First-principles data

monoclinic I6KRb3Tl2 (C2/m) | r2SCAN shifted to the HSE06 gap with spin–orbit coupling | refractive index at long wavelengths 1.92 | electronic permittivity 3.67 | refractive index at 589 nm 2.00 | birefringence at long wavelengths 0.015 | birefringence at 589 nm 0.020 | Abbe number 15
monoclinic C6H14Cl2MnN2O4 (P21) | r2SCAN+rVV10 shifted to the HSE06 gap | refractive index at long wavelengths 1.60 | electronic permittivity 2.55 | refractive index at 589 nm 1.61 | birefringence at long wavelengths 0.034 | birefringence at 589 nm 0.037 | Abbe number 57
tetragonal AgAuF6Pd (P42nm) | r2SCAN shifted to the HSE06 gap | refractive index at long wavelengths 3.04 | electronic permittivity 9.26 | refractive index at 589 nm 2.25 | birefringence at long wavelengths 0.450 | birefringence at 589 nm 1.165 | onset of direct absorption at 1 per μm 1.27 eV
K2AgAlAs2 (Ibam) | r2SCAN+rVV10 shifted to the HSE06 gap | refractive index at long wavelengths 2.80 | electronic permittivity 7.82 | refractive index at 589 nm 3.27 | birefringence at long wavelengths 0.221 | birefringence at 589 nm 0.208 | onset of direct absorption at 1 per μm 1.71 eV
tetragonal Cl5Np (I4/m) | r2SCAN+rVV10 shifted to the HSE06 gap | refractive index at long wavelengths 1.96 | electronic permittivity 3.84 | refractive index at 589 nm 2.05 | birefringence at long wavelengths 0.203 | birefringence at 589 nm 0.248 | Abbe number 13
CuReF6 (Cc) | r2SCAN shifted to the HSE06 gap | refractive index at long wavelengths 2.07 | electronic permittivity 4.27 | refractive index at 589 nm 3.13 | birefringence at long wavelengths 0.176 | birefringence at 589 nm 0.610 | onset of direct absorption at 1 per μm 2.19 eV
monoclinic C13H9N3O2 (P21) | r2SCAN+rVV10 shifted to the HSE06 gap | refractive index at long wavelengths 1.90 | electronic permittivity 3.60 | refractive index at 589 nm 1.98 | birefringence at long wavelengths 0.470 | birefringence at 589 nm 0.563 | Abbe number 11
BaLa2VO5 (Immm) | r2SCAN+U shifted to the HSE06 gap | refractive index at long wavelengths 2.35 | electronic permittivity 5.54 | refractive index at 589 nm 2.23 | birefringence at long wavelengths 0.227 | birefringence at 589 nm 0.362 | onset of direct absorption at 1 per μm 1.13 eV
cubic Cl6K2LiLu (Fm-3m) | r2SCAN+rVV10 shifted to the HSE06 gap | refractive index at long wavelengths 1.70 | electronic permittivity 2.88 | refractive index at 589 nm 1.72 | Abbe number 43 | onset of direct absorption at 1 per μm 6.69 eV | calculated onset above band gap 0.16 eV
tetragonal FeLaO4 (I41/amd) | r2SCAN+U shifted to the HSE06 gap | refractive index at long wavelengths 2.34 | electronic permittivity 5.46 | refractive index at 589 nm 3.17 | birefringence at long wavelengths 0.280 | birefringence at 589 nm 0.404 | onset of direct absorption at 1 per μm 2.04 eV
monoclinic C2H5ClCuO4 (P21/c) | r2SCAN+rVV10 shifted to the HSE06 gap | refractive index at long wavelengths 1.65 | electronic permittivity 2.71 | refractive index at 589 nm 1.67 | birefringence at long wavelengths 0.164 | birefringence at 589 nm 0.179 | Abbe number 38
rhombohedral AsCaIMg (R-3m) | r2SCAN+rVV10 shifted to the HSE06 gap | refractive index at long wavelengths 2.37 | electronic permittivity 5.61 | refractive index at 589 nm 2.54 | birefringence at long wavelengths 0.014 | birefringence at 589 nm 0.033 | onset of direct absorption at 1 per μm 3.44 eV
MgP4O11 (P21/c) | r2SCAN shifted to the HSE06 gap | refractive index at long wavelengths 1.54 | electronic permittivity 2.38 | refractive index at 589 nm 1.55 | birefringence at long wavelengths 0.035 | birefringence at 589 nm 0.036 | Abbe number 84
hexagonal S2Se4W3 (P-6m2) | r2SCAN shifted to the HSE06 gap with spin–orbit coupling | refractive index at long wavelengths 3.37 | electronic permittivity 11.4 | refractive index at 589 nm 4.06 | birefringence at long wavelengths 0.730 | birefringence at 589 nm 1.347 | onset of direct absorption at 1 per μm 1.68 eV
monoclinic CrF6Tc (C2/m) | r2SCAN+U shifted to the HSE06 gap | refractive index at long wavelengths 1.97 | electronic permittivity 3.87 | refractive index at 589 nm 2.47 | birefringence at long wavelengths 0.225 | birefringence at 589 nm 0.768 | onset of direct absorption at 1 per μm 1.76 eV
monoclinic AgBaCl6Mg (C2) | r2SCAN+rVV10 shifted to the HSE06 gap | refractive index at long wavelengths 1.89 | electronic permittivity 3.57 | refractive index at 589 nm 1.93 | birefringence at long wavelengths 0.266 | birefringence at 589 nm 0.544 | onset of direct absorption at 1 per μm 1.67 eV